Simulation summary

A C atom (in C7H12NOZr; bonded to H, 2 C and Zr; one of 5 alike) of the adsorbed product of the step O-Zr(C5H5)(NMe2)2* + H2O → O-Zr(C5H5)(NMe2)(OH)* + HNMe2 (earlier: ZrCp(NMe2)3 binds at O-H and loses NMe2 as HNMe2) on hydroxylated monoclinic HfO2(-111), with 2.3 terminal OH and 2.3 bridging OH per nm² (coverage 0.76 per nm²) was studied in PBEsol ΔSCF on r2SCAN+rVV10 geometries (remark: not checked against measurements; the product may have lower forms), where its C 1s binding energy shift with respect to C bonded to H, 2 C and Zr in the free CpZr(NMe2)3 molecule equals 0.03 eV. Within r2SCAN ΔSCF on HSE06 geometries, a C atom (bonded to 3 Si at 1.77 to 1.78 Å; 2.1 Å from the defect's centre; 5.9 Å into the 4H-SiC from the interface at the C face (000-1) of 4H-SiC) at a Si vacancy (charge -3; spin moment 1 μB; 3.8 Å into the 4H-SiC from the interface at the C face (000-1) of 4H-SiC) in a stack of SiO2 on the polar faces of 4H-SiC (remark: atoms' shifts narrowly missed their lab check; one small model of the interface; the mean of any spin-split line) is found to have an E$_{B}$(C 1s) − ⟨E$_{B}$⟩(C 1s inside defect-free 4H-SiC) of -3.08 eV. A C atom (in CH3Cd; bonded to 3 H and Cd) of reacted CdMe2 (split into CH3Cd (on Cu) and CH3 (on Cu)) on bare Cu(111) surface (coverage 1.14 × 10¹⁴ cm⁻²) was studied in RPBE ΔSCF on r2SCAN+rVV10 geometries (remark: not checked against measurements; other products may be lower; the hole is probably overscreened in this small cell; a charge-transfer final state, so the main line may lie higher), where its core-level C 1s binding-energy shift (relative to C bonded to 3 H and Cd in gaseous CdMe2, after adding the adsorbate-free surface's work function) equals -1.52 eV. A C atom (in a molecule with no bond to the surface; bonded to O and Co; one of 6 alike) of intact adsorbed dicobalt hexacarbonyl tert-butylacetylene on amorphous SiO$_{2}$ bearing 4.1 silicon-bound CH$_{3}$ groups per square nanometer (coverage 0.69 × 10¹⁴ cm⁻²) was studied in r2SCAN ΔSCF on r2SCAN+rVV10 geometries (remark: not checked against measurements; one small patch, and a learned potential made the glass; less sure, as electrons probably drifted into a level that the hole pulls down), where its core-level C 1s binding-energy shift (relative to C bonded to O and Co in gaseous CCTBA, a mean over 6 such atoms) equals -0.92 eV and its final-state (screening) part of the C 1s shift (relative to C bonded to O and Co in gaseous CCTBA, a mean over 6 such atoms) equals -0.53 eV. A C atom (in CH3; bonded to 3 H, and to Ge of the surface) of reacted InMe3 (split into C2H6In (on O) and CH3 (on Ge)) on Ge(100)-2×1 surface saturated with H–Ge–Ge–OH dimers, all oriented the same way within a row (coverage 0.78 × 10¹⁴ cm⁻²) was studied in PBEsol ΔSCF on r2SCAN+rVV10 geometries (remark: not checked against measurements; other products may be lower), where its C 1s core-electron binding energy shift (ΔCEBE) from C attached to 3 H and one In in gaseous Me3In equals -0.64 eV. A C atom (in C3H9Si; bonded to 3 H and Si; one of 3 alike) of reacted SiHMe3 (split into C3H10OSi (with OH from the slab, with no bond to the surface) and H (on Si)) on Si$_{0.5}$Ge$_{0.5}$(100) passivated with OH on the Si end and H on the Ge end of every dimer, switching sides from one dimer to the next in the row (coverage 0.82 × 10¹⁴ cm⁻²) was studied in PBEsol ΔSCF on r2SCAN+rVV10 geometries (remark: not checked against measurements; one random arrangement of the alloy; other products may be lower), where its core-level C 1s binding-energy shift (relative to C bonded to 3 H and Si in gaseous SiHMe3) equals -1.28 eV. Within PBEsol ΔSCF on r2SCAN+rVV10 geometries, a C atom (in C4H10AlO4; bonded to 2 O and 2 C) of the adsorbed product of the step O-AlMe(OiPr)* + O3 → O-AlMe(OCMe2-OOOH)* (earlier: AlMe2(OiPr) monomer binds at O-H and loses Me as CH4) on hydroxylated α-Al2O3(0001), with 15.3 bridging OH per nm² (coverage 0.73 per nm²) (remark: not checked against measurements; the product may have lower forms) is found to have a C 1s core-level shift with respect to C bound to H, O and 2 C in gas-phase dimethylaluminum isopropoxide of -0.02 eV. A C atom (bonded to 2 H and C, and to 3 W of the surface; one of 2 alike) of intact adsorbed (2,4-dimethylpentadienyl)(ethylcyclopentadienyl)ruthenium on bare W(110) surface (coverage 0.88 × 10¹⁴ cm⁻²) was studied in PBEsol ΔSCF on r2SCAN+rVV10 geometries (remark: not checked against measurements; partly dissociated, with a bond stretched by over 18%), where its core-level C 1s binding-energy shift (relative to C bonded to 2 H, C and Ru in gaseous Ru(EtCp)(dmpd), after adding the adsorbate-free surface's work function) equals 0.35 eV. Within HSE06 ΔSCF on r2SCAN+rVV10 geometries, a C atom (bonded to 3 H and N; C-N 1.45 Å; one of 4 alike) of intact adsorbed HfCp(NMe2)3 on hydroxylated wurtzite ZnO(0001), with 5.6 bridging OH per nm² (coverage 0.92 per nm²) (remark: not checked against measurements; the slab has an unscreened polarization field; partly dissociated, with a bond stretched by over 18%; a bond of the surface opens) is found to have a ΔBE(C 1s) vs. C bonded to 3 H and 1 N in HfCp(NMe2)3(g) of -2.97 eV. A C atom (bonded to H and 2 C, and to Ta of the surface; C-C 1.44 to 1.52 Å, C-surface Ta 2.37 Å; one of 4 alike) of intact adsorbed aniline on clean cubic TaN(100) in a distorted geometry (coverage 0.65 × 10¹⁴ cm⁻²) was studied in r2SCAN ΔSCF on r2SCAN+rVV10 geometries (remark: not checked against measurements; the thin slab distorts; the surface is metastable, as it has a lower form; the slab is probably too thin, so it may be 0.4 eV off), where its core-level C 1s binding-energy shift (relative to C bonded to H and 2 C in gaseous aniline, a mean over 4 such atoms, after adding the adsorbate-free surface's work function) equals -2.29 eV, its initial-state part of the C 1s shift (relative to C bonded to H and 2 C in gaseous aniline, a mean over 4 such atoms, after adding the adsorbate-free surface's work function) equals 0.10 eV and its final-state (screening) part of the C 1s shift (relative to C bonded to H and 2 C in gaseous aniline, a mean over 4 such atoms, after adding the adsorbate-free surface's work function) equals -2.39 eV. A C atom (in a molecule with no bond to the surface; bonded to H, 2 C and Ru; one of 8 alike) of intact adsorbed Ru(EtCp)2 on bare (110) face of NiAl (coverage 1.08 × 10¹⁴ cm⁻²) was studied in RPBE ΔSCF on r2SCAN+rVV10 geometries (remark: not checked against measurements; the hole is probably overscreened in this small cell), where its core-level C 1s binding-energy shift (relative to C bonded to H, 2 C and Ru in gaseous Ru(EtCp)2, a mean over 8 such atoms, after adding the adsorbate-free surface's work function) equals -0.87 eV. A C atom (bonded to 3 H and O) of intact adsorbed MeOH on β-Si$_{3}$N$_{4}$ (10$\bar{1}$0) surface without adsorbates (coverage 0.76 × 10¹⁴ cm⁻²) was studied in HSE06 ΔSCF on r2SCAN+rVV10 geometries (remark: not checked against measurements; less sure, as electrons probably drifted into a level that the hole pulls down), where its C 1s ΔBE vs. C bonded to 3 H and O in MeOH gas equals 1.53 eV. A C atom (in C5HF6O2; bonded to 3 F and C; one of 2 alike) of reacted hexafluoroacetylacetone (enol) (split into C5HF6O2 (on Ti) and H (on O)) on bare anatase TiO2(101) (coverage 0.86 per nm²) was studied in r2SCAN ΔSCF on r2SCAN+rVV10 geometries (remark: not checked against measurements; other products may be lower), where its C 1s BE shift relative to the free Hhfac molecule (C bonded to 3 F and C), 2-atom average equals -1.30 eV, its initial-state part of the C 1s shift (relative to C bonded to 3 F and C in gaseous Hhfac, a mean over 2 such atoms) equals -0.13 eV and its final-state (screening) part of the C 1s shift (relative to C bonded to 3 F and C in gaseous Hhfac, a mean over 2 such atoms) equals -1.17 eV. Be at the Si position in 4H-SiC (4H polytype, charge -2, on the Si site with 4 C at 1.89 to 1.90 Å, atom: C with 3 Si at 1.83 to 1.84 Å and 1 Be at 1.90 Å, 1.9 Å from the defect) was studied in r2SCAN ΔSCF (remark: such values missed their lab check), where its C 1s binding energy shift with respect to the corresponding site in the pristine bulk equals -1.76 eV, its ΔE$_{B}$(C 1s) relative to the perfect-crystal C site average equals -1.73 eV, its initial-state contribution to the C 1s core-level shift relative to the same site in the perfect crystal equals -1.75 eV and its final-state relaxation contribution to the C 1s BE shift from the perfect-lattice value at the same site equals -0.01 eV. A C atom (in C2H5; bonded to 3 H and C) of reacted GaEt3 (split into C4H10Ga (on O) and C2H5 (on Ga)) on bare β-Ga2O3(010) (coverage 0.73 per nm²) was studied in PBEsol ΔSCF on r2SCAN+rVV10 geometries (remark: not checked against measurements; the surface is metastable, as it has a lower form; other products may be lower), where its BE(C 1s) − BE(C 1s of C bonded to 3 H and C in gaseous GaEt3) equals 0.13 eV. A C atom (bonded to H and 2 C, and to Ir of the surface; one of 4 alike) of intact adsorbed benzotriazole on bare Ir(111) surface (coverage 0.98 × 10¹⁴ cm⁻²) was studied in r2SCAN ΔSCF on r2SCAN+rVV10 geometries (remark: not checked against measurements), where its core-level C 1s binding-energy shift (relative to C bonded to H and 2 C in gaseous benzotriazole, a mean over 4 such atoms, after adding the adsorbate-free surface's work function) equals -0.67 eV, its initial-state part of the C 1s shift (relative to C bonded to H and 2 C in gaseous benzotriazole, a mean over 4 such atoms, after adding the adsorbate-free surface's work function) equals 1.99 eV and its final-state (screening) part of the C 1s shift (relative to C bonded to H and 2 C in gaseous benzotriazole, a mean over 4 such atoms, after adding the adsorbate-free surface's work function) equals -2.66 eV. A C atom (bonded to 3 H and C; one of 3 alike) of intact adsorbed tBuCOOH on bare Mo(110) surface (coverage 0.89 × 10¹⁴ cm⁻²) was studied in RPBE ΔSCF on r2SCAN+rVV10 geometries (remark: not checked against measurements), where its core-level C 1s binding-energy shift (relative to C bonded to 3 H and C in gaseous tBuCOOH, a mean over 3 such atoms, after adding the adsorbate-free surface's work function) equals -1.54 eV. Within PBEsol ΔSCF on r2SCAN geometries, Mg on C's site next to N on C's site in C [Fd-3m] (charge -1, atom: C with 3 C at 1.48 Å and 1 Mg at 1.83 Å, 1.8 Å from the defect) (remark: such values missed their lab check; one k-point can split like atoms by about 0.3 eV) is found to have a C 1s core-level binding energy shift from the defect-free crystal of -3.82 eV. A C atom (bonded to 3 H and C; one of 4 alike) of intact adsorbed SiH3(NiPr2) on bare (110) face of RuAl (coverage 1.00 × 10¹⁴ cm⁻²) was studied in RPBE ΔSCF on r2SCAN+rVV10 geometries (remark: not checked against measurements; at best metastable, as a reacted form is lower; the hole is probably overscreened in this small cell), where its E$_{B}$(C 1s) + Φ(adsorbate-free surface) − E$_{B}$(C 1s, C bonded to 3 H and C in SiH$_{3}$(NiPr$_{2}$) gas) equals -0.79 eV. A C atom (in C12H29N3Ta; bonded to 3 H and C; one of 7 alike) of the adsorbed product of the step O-H* + Ta(NtBu)(NEt2)3 → O-Ta(NtBu)(NEt2)2* + HNEt2 on hydroxylated ($\bar{1}$11) surface of monoclinic ZrO$_{2}$ with 4.5 bridging OH groups per nm² (coverage 0.75 × 10¹⁴ cm⁻²) was studied in HSE06 ΔSCF on r2SCAN+rVV10 geometries (remark: not checked against measurements; the product may have lower forms), where its core-level C 1s binding-energy shift (relative to C bonded to 3 H and C in gaseous Ta(NtBu)(NEt2)3, C-C 1.53 Å) equals -0.42 eV. Within r2SCAN ΔSCF on r2SCAN+rVV10 geometries, a C atom (bonded to 3 H and Si; one of 6 alike) of intact adsorbed SiMe3(NHSiMe3) on bare Si(100) p(2×2) surface with tilted dimers (coverage 0.85 × 10¹⁴ cm⁻²) (remark: not checked against measurements; at best metastable, as a reacted form is lower) is found to have a core-level C 1s binding-energy shift (relative to C bonded to 3 H and Si in gaseous SiMe3(NHSiMe3)) of -0.17 eV.